First-principles data

## PuSb (Fm-3m), W substituting for Pu, 12.5% W
GGA-PBEsol results
DOS within ~0.4 eV of EF: 3.238 states/eV per atom
DOS spin polarization near EF: 88.96 %
total spin moment ms of the cell: 36.93 Bohr magnetons
maximum site-projected spin moment: 5.182 Bohr magnetons

## PtSi3P2 (P1), Sb substituting for Si (site 3 of 6), 1 in 24
r²SCAN+SOC results
remark: doubtful: it includes the strain energy of another functional's geometry
substitution energy E_sub: 1.98 eV

## Ba2ScRuO6 (Fm-3m), La-on-Ba substitution, substituted fraction x = 1/6
GGA-PBEsol results
remark: not the ground state; doubtful
DOS within ~0.4 eV of EF: 0.255 states/eV per atom
DOS spin polarization near EF: -25.74 %
total spin moment ms of the cell: 7.989 Bohr magnetons

## Ti6V7 (R-3m)
r²SCAN+D3(BJ) results
DOS within ~0.4 eV of EF: 1.725 states/eV per atom

## Y8RuCu2 (C2/m), (110) facet, t_film = 9.6 Å
HSE results
DOS within ~0.2 eV of EF: 0.866 states/eV per atom

## Ir2Si (Pnma), (001) facet, t_film = 7.6 Å
HSE results
remark: doubtful: it includes the strain energy of another functional's geometry
surface energy σ: 2.30 J/m2

## Sr8Ca (I4/mmm), (001) facet, t_film = 11.8 Å
r²SCAN results
work function Φ: 2.60 eV

## Al2PSb (Pmc21)
HSE results
calculated VBM–CBM gap: 1.45 eV